Formula & Case & Method & Remark & Result \\
\hline
amorphous InGaZnO4 (cooled at 270 K/ps) & O vacancy (charge +1; the missing O was bonded to 1 In and 3 Zn; nearest metals In at 1.6 Å, Zn at 1.9 Å, Zn at 2.3 Å, Zn at 2.4 Å and Ga at 3.6 Å) & r²SCAN & not checked against measurements; a learned potential made the glass; this form is never the stable one in HSE06 & In, Ga and H hyperfine-induced ESR width (SD of the full spectrum about its centre) 215.0 mT; standard deviation σ of the entire In, Ga and H hyperfine pattern in ESR after removing the nucleus with the largest contribution 3.3 mT; spin participation ratio (as a fraction of a cell of about 170 atoms) 0.058 \\
Ga-Zn-O in the amorphous phase (Ga:Zn at. ratio 1:1) & O vacancy (charge +1; the missing O was bonded to 1 Ga and 3 Zn; nearest metals Zn at 1.9 Å, Zn at 1.9 Å, Ga at 2.0 Å, Zn at 2.1 Å and Zn at 3.7 Å) & HSE06 on r2SCAN geometries & not checked against measurements; a learned potential made the glass; this form is never the stable one in HSE06 & In, Ga and H hyperfine-induced ESR width (SD of the full spectrum about its centre) 7.2 mT; standard deviation σ of the entire In, Ga and H hyperfine pattern in ESR after removing the nucleus with the largest contribution 4.8 mT; spin participation ratio (as a fraction of a cell of about 160 atoms) 0.078 \\
amorphous In-Ga oxide (In:Ga = 1:1) & O vacancy (charge +1; the missing O was bonded to 3 In and 1 Ga; nearest metals Ga at 2.1 Å, In at 2.1 Å, In at 2.3 Å, In at 2.5 Å and Ga at 3.3 Å) & LAK on r2SCAN geometries & not checked against measurements; a learned potential made the glass; this form is never the stable one in HSE06 & In, Ga and H hyperfine-induced ESR width (SD of the full spectrum about its centre) 232.0 mT; standard deviation σ of the entire In, Ga and H hyperfine pattern in ESR after removing the nucleus with the largest contribution 34.4 mT; spin participation ratio (as a fraction of a cell of about 180 atoms) 0.054 \\
a-Ga$_2$O$_3$ & O vacancy (charge +1; the missing O was bonded to 3 Ga; nearest metals Ga at 1.7 Å, Ga at 2.1 Å, Ga at 2.4 Å, Ga at 3.2 Å and Ga at 3.4 Å) & HSE06 on r2SCAN geometries & not checked against measurements; a learned potential made the glass; this form is never the stable one in HSE06 & In, Ga and H hyperfine-induced ESR width (SD of the full spectrum about its centre) 149.8 mT; standard deviation σ of the entire In, Ga and H hyperfine pattern in ESR after removing the nucleus with the largest contribution 7.4 mT; spin participation ratio (as a fraction of a cell of about 180 atoms) 0.019 \\